According to DFT-r2SCAN, Fe₃CoNi₈ (C2/m) has a DOS within ~0.4 eV of E_F of 0.569 states/eV per atom, a spin polarization near E_F of -51.42 % and a maximum local spin moment of 3.095 μ_B. According to DFT-HSE06, FePd₈Cu₂ (C2/m) (+1% equibiaxial strain in (001)) has a DOS within ~0.4 eV of E_F of 0.390 states/eV per atom, a spin polarization near E_F of -47.85 % and a maximum local spin moment of 3.871 μ_B. At the DFT-PBEsol level, Ta3PdSi3 (C2/m) (on the lattice of Zr3PdSi3) (remark: doubtful: the average over energy may be far from the value at the Fermi level itself, and can even change the other way) shows a DOS within ~0.4 eV of E_F of 0.496 states/eV per atom. According to AM05, BaSrMg₅Ag₅ (Pmmm) has a DOS within ~0.4 eV of E_F of 0.512 states/eV per atom. At the DFT-HSE06 level, HfTiCr₄ (Pmma) (uniaxial strain ∥ [100]: -4.5%, transverse dimensions constant) shows a DOS within ~0.4 eV of E_F of 0.430 states/eV per atom, an E_strain of 30.40 meV per atom and a uniaxial stress (tension positive) of -16.06 GPa. According to vdW-DF-C09, NbWMn4 (P-3m1) (remark: doubtful: the average over energy may be far from the value at the Fermi level itself, and can even change the other way) has a DOS within ~0.4 eV of E_F of 1.381 states/eV per atom. According to HSE06+D3(BJ), TaNb₂MoS₈ (Pmm2) (under uniaxial strain of +0.5% in the [100] direction) has a DOS within ~0.4 eV of E_F of 0.373 states/eV per atom. According to DFT-HSE06, Sn₄Cd₂STe₅ (P3m1) has a DOS within ~0.4 eV of E_F of 0.078 states/eV per atom.